Relaxed structures from a DFT study of the ligand transfer F* + Si(CH3)3(NMe2) → NMe2* + SiF(CH3)3, which hands NMe2 to a top Zr atom (originally bonded to 6 F) on β-ZrF4(100)

They can include metastable forms and reference structures, such as a clean host or a free molecule. Learned potentials proposed many of the starting structures, and made any amorphous part.

A slab (C5F128H15NSiZr32), relaxed in r2SCAN+rVV10 with the first 54 atoms held:
182
Lattice="12.5928 0 0 3.1541 12.1914 0 0 0 30" pbc="T T F"
F 8.293 0.229 6.013
F 3.203 1.425 6
F 3.574 6.325 6.014
F 11.076 7.521 6
F 10.513 4.226 6.604
F 6.764 6.041 6.618
F 5.794 10.322 6.604
F 14.638 12.137 6.617
F 1.495 4.386 6.896
F 9.369 10.482 6.896
F 5.878 0.895 7.079
F 13.751 6.991 7.079
F 4.005 3.724 7.285
F 11.879 9.819 7.285
Zr 4.113 1.719 7.613
Zr 2.83 5.574 7.57
Zr 11.987 7.815 7.613
Zr 10.704 11.67 7.57
F 10.845 2.102 8.087
F 6.126 8.197 8.088
F 8.74 5.354 8.188
F 4.021 11.45 8.188
F 11.486 5.972 8.32
F 6.767 12.068 8.32
F 4.787 5.819 8.4
F 12.66 11.915 8.4
Zr 11.532 0.152 8.48
Zr 10.416 4.125 8.471
Zr 6.812 6.248 8.48
Zr 5.697 10.221 8.471
F 7.436 0.999 9.049
F 2.662 2.151 9
F 2.717 7.094 9.049
F 10.536 8.247 9.001
F 0.376 1.393 9.327
F 5.309 2.244 9.284
F 8.855 3.015 9.265
F 12.305 3.808 9.312
F 6.688 4.335 9.289
F 8.249 7.488 9.327
F 13.182 8.34 9.285
F 4.135 9.111 9.265
F 7.586 9.904 9.312
F 14.561 10.431 9.289
F 2.225 4.56 9.396
F 10.1 10.656 9.396
F 10.72 0.757 10.428
Zr 7.088 2.545 10.386
Zr 1.327 2.974 10.4
F 10.132 5.055 10.414
F 6.001 6.853 10.428
Zr 2.369 8.641 10.386
Zr 9.201 9.069 10.4
F 5.413 11.15 10.414
F 6.201 0.96 11.447
F 1.832 1.195 11.449
F 14.091 7.048 11.443
F 9.706 7.289 11.447
F 8.639 1.644 11.49
F 3.097 3.342 11.492
F 8.027 4.055 11.461
F 3.924 7.74 11.486
F 10.967 9.433 11.486
F 13.5 9.579 11.548
F 3.311 10.151 11.464
F 8.667 10.744 11.53
F 12.28 2.462 11.565
F 5.62 3.471 11.56
F 13.401 4.636 11.553
F 7.56 8.558 11.561
Zr 9.383 5.391 12.339
Zr 4.662 11.49 12.349
F 12.212 0.099 12.367
Zr 10.612 1.465 12.369
F 10.29 3.487 12.39
F 7.497 6.197 12.364
Zr 5.883 7.563 12.37
F 5.573 9.589 12.391
F 12.964 11.783 12.742
F 5.096 5.685 12.763
F 11.392 5.683 12.766
F 6.669 11.785 12.776
F 2.7 5.191 13.134
F 12.485 7.884 13.131
F 10.561 11.264 13.109
F 4.607 1.787 13.191
Zr 4.294 3.814 13.174
Zr 13.405 5.99 13.165
Zr 12.178 9.911 13.158
Zr 8.681 12.076 13.155
F 1.502 0.659 13.971
F 6.912 1.244 13.968
F 9.297 1.785 13.976
F 2.639 2.861 14.034
F 8.619 4.338 14.021
F 9.392 6.75 13.958
F 2.175 7.363 13.993
F 4.567 7.899 13.974
F 10.555 8.921 14.047
F 8.375 10.124 14.01
F 3.899 10.44 14.029
F 11.809 1.864 14.093
F 6.231 3.654 14.06
F 13.078 4.075 14.075
F 7.086 7.965 14.072
F 14.09 9.752 14.076
F 4.882 0.144 15.108
Zr 7.813 2.722 15.103
F 4.176 4.599 15.118
F 12.713 6.319 15.1
Zr 8.859 8.402 15.12
Zr 3.1 8.847 15.142
F 12.023 10.714 15.076
Zr 0.97 2.306 15.17
F 9.605 3.186 16.085
F 4.888 9.256 16.123
F 8.227 0.979 16.225
F 2.687 1.499 16.183
F 6.027 2.214 16.171
F 8.062 6.756 16.172
F 3.506 7.042 16.196
F 13.932 8.314 16.236
F 9.77 9.996 16.228
F 0.323 0.712 16.323
F 1.899 3.894 16.287
F 10.464 7.549 16.252
F 12.168 3.051 16.504
F 7.403 4.196 16.536
F 7.459 9.161 16.451
F 2.686 10.337 16.547
Zr 4.512 1.105 17.04
Zr 3.366 5.148 17.044
Zr 12.369 7.214 17.039
Zr 11.249 11.232 17.018
F 11.484 5.349 17.144
F 13.263 11.704 17.109
F 5.434 5.722 17.158
F 6.696 11.472 17.189
F 4.121 3.219 17.41
F 14.095 6.061 17.431
F 11.96 9.278 17.356
F 9.378 12.152 17.405
Zr 10.631 3.554 17.911
Zr 7.332 5.744 17.894
Zr 6.027 9.555 17.94
Zr 15.171 11.837 18.034
F 9.28 5.298 18.199
F 11.141 1.508 18.252
F 4.452 10.908 18.291
F 7.166 7.661 18.452
F 4.712 8.307 18.577
F 9.007 2.849 18.666
F 4.361 1.115 18.926
F 3.535 5.35 18.907
F 12.197 7.203 18.922
F 11.308 11.304 18.903
H 2.637 9.083 18.975
F 0.742 1.003 19.308
F 11.664 3.912 19.473
F 6.809 4.969 19.527
F 6.901 10.1 19.531
N 14.438 10.932 19.649
H 3.066 2.896 19.757
C 14.667 9.5 19.812
H 13.71 8.972 19.885
H 1.561 3.817 20.005
C 2.23 3.068 20.432
H 10.244 0.332 20.555
H 2.653 9.296 20.721
C 13.614 11.467 20.719
Si 1.31 1.523 20.816
H 12.664 10.931 20.771
H 6.352 12.122 20.814
H 11.658 2.42 21.346
H 2.645 3.495 21.349
C 2.317 0.107 21.431
H 4.881 11.379 21.452
H 14.125 11.352 21.683
C 12.43 1.867 21.882
H 11.994 0.97 22.319
H 2.652 0.307 22.452
H 12.764 2.505 22.705
